Computed values

Formula	Symmetry	System	Functional	Remark	Result
α-Al2O3	R-3c	interstitial Al, net spin 0 μB at charge +3 and 1 μB at charge +2	r²SCAN	one charge is never the lowest (negative U); from an extrapolated curve; such barriers missed their lab check, and real ones can be far lower	height of the crossing point above the initial-state minimum in the configuration coordinate diagram, electron capture at q = +3 0.31 eV; Marcus activation energy for electron capture by the defect in charge state +3 0.30 eV; Marcus hole-capture barrier, q = +2 0.81 eV
cubic diindium trioxide	-	tellurium incorporated on the oxygen sublattice, net spin 1 μB at charge +3 and 0 μB at charge +2, in a metastable form at charge +2	r²SCAN	it has rearranged away from the named sites; one charge is never the lowest (negative U); from an extrapolated curve; such barriers missed their lab check, and real ones can be far lower	height of the crossing point above the initial-state minimum in the configuration coordinate diagram, electron capture at q = +3 0.01 eV; Marcus activation energy for electron capture by the defect in charge state +3 0.01 eV
wurtzite zinc monoxide	-	missing zinc atom next to fluorine incorporated on the oxygen sublattice, net spin 2 μB at charge +1 and 1 μB at charge 0	HISS	from an extrapolated curve; such barriers missed their lab check, and real ones can be far lower	height of the crossing point above the initial-state minimum in the configuration coordinate diagram, electron capture at q = +1 0.43 eV
4H-SiC	P63mc	Be on Si's site next to Ti on Si's site, on the hexagonal site of Si and the quasi-cubic site of Si, net spin 2 μB at charge 0 and 1 μB at charge -1	HISS	the spin is unsure; from an extrapolated curve; such barriers missed their lab check, and real ones can be far lower	height of the crossing point above the initial-state minimum in the configuration coordinate diagram, electron capture at q = 0 1.95 eV; classical barrier for hole capture at charge state -1 (configuration-coordinate diagram) 0.02 eV